Calculated properties

Within HSE06 with spin–orbit coupling, electrons in RuAl2 (Fddd) is found to have a maximum power factor divided by relaxation time at 300 K of 15 ×10¹⁰ W/(m K² s), a maximum power factor divided by relaxation time at 600 K of 55 ×10¹⁰ W/(m K² s) and a maximum power factor divided by relaxation time at 900 K of 98 ×10¹⁰ W/(m K² s).
Electrons in the conduction band of wurtz-kesterite Li$_2$ZnSnSe$_4$ was studied in HSE06 with spin–orbit coupling, where its maximum power factor divided by relaxation time at 300 K equals 9.1 ×10¹⁰ W/(m K² s), its maximum power factor divided by relaxation time at 600 K equals 22 ×10¹⁰ W/(m K² s) and its maximum power factor divided by relaxation time at 900 K equals 31 ×10¹⁰ W/(m K² s).
Within r²SCAN with spin–orbit coupling, valence-band holes in triclinic CuAl$_3$Se$_5$ (P1, #1) is found to have a maximum power factor divided by relaxation time at 300 K of 11 ×10¹⁰ W/(m K² s), a maximum power factor divided by relaxation time at 600 K of 18 ×10¹⁰ W/(m K² s) and a maximum power factor divided by relaxation time at 900 K of 20 ×10¹⁰ W/(m K² s).
Within r²SCAN with spin–orbit coupling, holes in SrCaSn2Te4 (P2/m) is found to have a largest ratio of power factor to scattering time at 300 K with a thermopower of at least 100 μV/K in magnitude of 2.0 ×10¹⁰ W/(m K² s) and a largest ratio of power factor to scattering time at 600 K with a thermopower of at least 100 μV/K in magnitude of 12 ×10¹⁰ W/(m K² s).
Electrons in the conduction band of orthorhombic Ge$_2$S$_3$ (Pnma, #62) was studied in HSE06 with spin–orbit coupling, where its maximum power factor divided by relaxation time at 300 K equals 21 ×10¹⁰ W/(m K² s), its maximum power factor divided by relaxation time at 600 K equals 43 ×10¹⁰ W/(m K² s) and its maximum power factor divided by relaxation time at 900 K equals 59 ×10¹⁰ W/(m K² s).
Within r²SCAN with spin–orbit coupling, valence-band holes in tetragonal NbOBr$_3$ (P-42$_1$m, #113) is found to have a maximum power factor divided by relaxation time at 300 K of 10 ×10¹⁰ W/(m K² s), a maximum power factor divided by relaxation time at 600 K of 13 ×10¹⁰ W/(m K² s) and a maximum power factor divided by relaxation time at 900 K of 14 ×10¹⁰ W/(m K² s).
Within HSE06 with spin–orbit coupling, valence-band holes in y-Y$_2$Si$_2$O$_7$ (remark: The holes are so heavy that they may hop rather than move in bands, which the calculation assumes) is found to have a maximum power factor divided by relaxation time at 300 K of 9.7 ×10¹⁰ W/(m K² s), a maximum power factor divided by relaxation time at 600 K of 14 ×10¹⁰ W/(m K² s) and a maximum power factor divided by relaxation time at 900 K of 16 ×10¹⁰ W/(m K² s).
Electrons in the conduction band of tetragonal Ba$_2$Ca$_2$Bi$_2$Se (I4/mmm, #139) was studied in HSE06 with spin–orbit coupling, where its largest ratio of power factor to scattering time at 900 K with a thermopower of at least 100 μV/K in magnitude equals 13 ×10¹⁰ W/(m K² s).